hexagonal La2O3 [P-3m1], Ta on La's site by DFT (r2SCAN) (remark: this charge state isn't settled) → nearest-neighbour Ta–O distance, charge state -2 1.95 angstrom, Ta displacement from the ideal lattice site, charge state -2 0.46 angstrom
Si3N4 on the polar faces of GaN, Si atom (bonded to 3 N at 1.75 to 1.77 Å and 1 Si at 2.46 Å; 1.8 Å from the defect's centre; 2.2 Å into the amorphous Si3N4 from the interface at the Ga face (0001) of GaN) at an N vacancy (charge +1; 1.5 Å into the amorphous Si3N4 from the interface at the Ga face (0001) of GaN) in a stack by PBEsol ΔSCF on HSE06 geometries (remark: atoms' shifts narrowly missed their lab check; one small model of the interface; a bond of the stack has broken; the frozen core made Si's shifts 12% too large in test molecules) → Si 2p chemical shift from the average binding energy in the bulk-like region of the amorphous Si3N4 in the absence of the defect -0.26 eV, Si 2p binding energy shift due to initial-state effects, relative to the line averaged over the interior of the amorphous Si3N4 before the defect is introduced 0.08 eV, final-state relaxation component of the silicon 2p photoemission shift from the average line inside the amorphous Si3N4 before the defect is introduced -0.34 eV
(0001)-oriented 4H-SiC with a single OH attached to every outermost silicon atom, intact adsorbed Hf(OMe)4, coverage 1.02 per nm² by r2SCAN on r2SCAN+rVV10 geometries (remark: an idealized termination) → vacuum level with the adsorbate relative to that of the adsorbate-free surface 0.11 eV
dissociative ionization of gaseous TiF(NH3) by electron impact to give TiF + NH3⁺ + 2 e⁻ by r2SCAN-D4//ωB97X-D3(BJ) (remark: not checked against measurements; a ground state's spin is unsure) → thermochemical threshold at 0 K 10.94 eV
rearranged form of amorphous SiO2 with F, one impact of a neutral 50 eV Ar atom, incident along the normal, aimed at a point 0.1 Å from the middle of the widest gap between the top atoms, on a line that passes 1.84 Å from F 0.5 Å below the top and 1.56 Å from O 1.2 Å below the top, slab at 0 K by r2SCAN molecular dynamics (remark: one trajectory, not a mean; a learned potential made the glass) → maximum recoil energy of any F target atom 1.36 eV
gaseous SbH2(NEtMe), name: (ethylmethylamido)dihydridoantimony by B2GP-PLYP-D3(BJ)//ωB97X-D3(BJ) (remark: not checked against measurements) → VIE 8.12 eV
180° ferroelectric domain wall parallel to (010) in the polar orthorhombic (Pca2_1) phase of Hf0.250Zr0.750O2, with the tetragonal pattern kept and the polar layers in register, one random arrangement of 216 sites by r2SCAN+rVV10 → a_single-domain 5.260 angstrom, lattice constant b (of a single domain) 5.051 Å, unit-cell parameter c in the single-domain state 5.073 angstrom
alpha-CaF2, O at the F position, in its lowest form at each charge by hybrid DFT (HSE06) (remark: not checked against measurements) → Ω_rel at q = 0 2.3 Å3
bare wurtzite ZnO(10-10), reaction Zn(SCH3)2* + 2 H* (on O) → Zn vacancy holding 2 H + Zn(SCH3)2(g) at a top Zn atom (originally bonded to 3 O), 1.34 nm² cell by HSE06-D3(BJ)//r2SCAN+rVV10 (remark: not checked against measurements; a state may be metastable) → E_des of the etch product 3.72 eV
monoclinic HfO2, complex of C at the O position and F at the O position, charge 0, spin 1/2, on the O site with 4 Hf at a mean 2.20 Å and the O site with 3 Hf at a mean 2.08 Å, about C1 symmetry, nucleus: F with 3 Hf at 2.10 to 2.34 Å, part of the defect, 2.63 Å from the atom with the most spin by r2SCAN on HSE06 geometries (remark: this charge is never the stable one; in a test radical the isotropic part was over 25% off the all-electron value) → isotropic ¹⁹F hyperfine coupling constant -10.2 MHz, ¹⁹F axial hyperfine parameter (A∥ − a_iso)/2 4.73 MHz
wurtzite-type GaN with scandium substituted on 29.2% of the cation sites, stress-free, one quasi-random Ga34Sc14N48 cell, single domain by DFT (r2SCAN) (remark: not checked against measurements) → elastic stiffness constant C11 292 GPa, elastic stiffness constant C12 137 GPa, elastic stiffness constant C13 119 GPa, elastic stiffness constant C33 257 GPa, elastic stiffness constant C44 79 GPa
alpha-Al2O3, Hf at the Al position, net spin 0 μB at charge +1 and 1 μB at charge 0 by DD-r2SCAN (remark: such values missed their lab check) → Eem for electron capture at q = +1 (vertical, if radiative) 1.19 eV, vertical optical ionization energy, electron to the conduction band, initial charge state 0 3.52 eV, Eem for hole capture at q = 0 (vertical, if radiative) 6.63 eV, E_abs for hole photoemission to the valence band from q = +1 (vertical) 8.96 eV